r2SCAN gives a (11$\bar{2}$0) thin film of Y$_{2}$CuAs$_{2}$ (about 8 Å thick (on the ordered crystal's own axes)) a density of states within about 0.2 eV of the Fermi level of 0.485 states/eV per atom.